Task: estimate the PBEsol result for CHfNNb (P4/mmm).
Answer: elastic Debye temperature 617.0 K

Q: What does PBEsol give for ordered Ba₀.₅Sr₀.₅TiO₃ (P4mm) (+2% biaxial (110) strain at constant perpendicular cell length)?
A: The mean distance to the nearest neighbour is 2.076 Å, the shortest distance from O to its first shell of neighbours is 1.810 Å and the longest distance from O to its first shell of neighbours is 2.132 Å.

Task: estimate the PBEsol result for Au2Sn (P63/mmc).
Answer: formation energy -0.02 eV/atom

Task: estimate the PBEsol result for γ-NOTa.
Answer: shortest distance from N to its first shell of neighbours 1.918 Å and longest distance from N to its first shell of neighbours 2.193 Å

Q: What does PET-OMat-S (machine-learned potential) give for Si₄TiV (Amm2) (-3% uniaxial deformation along [001])?
A: The energy relative to the unstrained cell is 6.700 meV/atom and the uniaxial stress, positive in tension is -5.357 GPa.

Q: What does GFN1-xTB (tight binding) give for Cu₇Pd (Pmm2)?
A: The volume is 14.0 Å³/atom.

Q: What does MACE-MPA-0 (machine-learned potential) give for Sr2TiPbO6 (Fm-3m)?
A: The bulk modulus is 139 GPa.

Q: What does PBE give for a nanosheet of ordered Hf₀.₅Zr₀.₅Si₀.₅Ge₀.₅Te₄ (uniaxial Δa/a0 = +1%, with a the shortest lattice vector)?
A: The electron effective mass is 0.43 m_e.

Task: estimate the MACE-MPA-0 (machine-learned potential) result for ordered Cd₀.₆Hg₀.₂Zn₀.₂S (Cm).
Answer: volume 25.1 Å³/atom

Task: estimate the Tersoff (force field) result for OZn (F4̄3m) (-1.5% uniaxial deformation along [111]).
Answer: lowest optical phonon at the zone centre (negative if imaginary) 664.9 cm⁻¹

Task: estimate the PBE result for HfGeSi (Fdd2) (at 1.5 GPa).
Answer: lattice constant a 5.137 Å, lattice constant b 9.021 Å, lattice constant c 8.760 Å, density 9.137 g/cm³, mean distance to the nearest neighbour 2.678 Å and mean distance from the Hf site to its 10 nearest neighbours 2.852 Å

Q: What does PBE give for TiNbO4 (I-4m2) (+1.5% uniaxial strain along [100])?
A: The volume is 12.6 Å³/atom.

Q: What does CHGNet 0.3.0 (machine-learned potential) give for Si₂Ta (Fddd)?
A: The lowest optical phonon at the zone centre (negative if imaginary) is 65.75 cm⁻¹.

Q: What does GW (G0W0 from PBE) give for BaCdFSb (P4/nmm)?
A: The calculated band gap is 0.86 eV.

Q: What does LDA give for O₆RuSr₂Ti (P4/mmm)?
A: The density of states within about 0.2 eV of the Fermi level is 0.386 states/eV per atom and the spin polarisation near the Fermi level is 8.51 %.

Q: What does PBE give for Si₂TaTi (Cmmm) (under biaxial strain of +0.8% in the (010) plane)?
A: The calculated band gap is 0.00 eV.